Benchmark for KTiNbO5 (Pnma)

Band gap: calculated: HSE06 4.47 eV; r²SCAN+rVV10 3.32 eV; r²SCAN 3.32 eV; HSE06+D3 4.59 eV | lab: 3.6 eV (powder)